According to r2SCAN+rVV10, the reaction Si-N + H2S → Si-SH + H-N of one molecule with one Si-N bond in amorphous Si2N2O (at one 1.75 Å bond picked as typical, with the attacked Si bonded to 1 O and 3 N, and the leaving N to 3 Si at angles of 87° and 134° to the bond, in the product) (remark: a learned potential made the glass; the attacked bond doesn't fully break) has a separation between the Si under attack and the departing N of 1.93 Å, an interatomic distance from the attacked Si center to the S of the reacting molecule of 2.20 Å, a S(molecule)–H(transferred) distance of 2.86 Å and a distance of the transferred hydrogen atom from the leaving nitrogen atom of 1.04 Å.
At the r2SCAN+rVV10 level, the reaction Si-N + HCl → Si-Cl + H-N of one molecule with one Si-N bond in SiN:H (Si-rich, amorphous, H content 13 at.%, model Si₅₂N₅₆H₁₆) (with the molecule beside the bond before reaction, for one typical 1.75 Å Si–N bond, attacked Si bonded to 1 H and 3 N, leaving N to 3 Si at 108° and 133° to the bond) (remark: the glass is a bond-switching model) shows a separation between the Si under attack and the departing N of 1.75 Å, an interatomic distance from the attacked Si center to the Cl of the reacting molecule of 3.42 Å, a Cl(molecule)–H(transferred) distance of 1.29 Å and a distance of the transferred hydrogen atom from the leaving nitrogen atom of 2.90 Å.
At the r2SCAN+rVV10 level, the reaction Si-N + CH3OH → Si-OCH3 + H-N of one molecule with one Si-N bond in H-containing amorphous SiBCN (8 at.% H, simulated as Si₂₈B₂₄N₅₄C₈H₁₀) (in the pre-reaction complex at one representative 1.79 Å Si–N bond, attacked Si coordinated by 4 N, leaving N by 3 Si at 114° and 132° to that bond) (remark: the glass is a bond-switching model) shows a separation between the Si under attack and the departing N of 1.79 Å, an interatomic distance from the attacked Si center to the O of the reacting molecule of 7.37 Å, an O(molecule)–H(transferred) distance of 0.99 Å and a distance of the transferred hydrogen atom from the leaving nitrogen atom of 8.40 Å.
At the r2SCAN+rVV10 level, the reaction Si-N + H2 → Si-H + H-N of one molecule with one Si-N bond in amorphous Hf2Si2O5N2 (at one 1.68 Å bond picked for a low transition state, with the attacked Si bonded to 2 O and 2 N, and the leaving N to 2 Si and 1 Hf at angles of 121° and 128° to the bond, with the molecule beside it, before it reacts) (remark: a learned potential made the glass) shows a separation between the Si under attack and the departing N of 1.68 Å, a Si–H attack distance (target atom to the attacking atom of the molecule) of 2.87 Å, a distance between the attacking H of the molecule and the transferred H of 0.75 Å and a distance of the transferred hydrogen atom from the leaving nitrogen atom of 2.38 Å.
According to r2SCAN+rVV10, the reaction Si-N + HCl → Si-Cl + H-N of one molecule with one Si-N bond in amorphous Si4O5N2 (at one 1.75 Å bond picked for a low transition state, with the attacked Si bonded to 2 O and 2 N, and the leaving N to 3 Si at angles of 115° and 129° to the bond, with the molecule beside it, before it reacts) (remark: a learned potential made the glass) has a separation between the Si under attack and the departing N of 1.75 Å, an interatomic distance from the attacked Si center to the Cl of the reacting molecule of 3.56 Å, a Cl(molecule)–H(transferred) distance of 1.30 Å and a distance of the transferred hydrogen atom from the leaving nitrogen atom of 3.79 Å.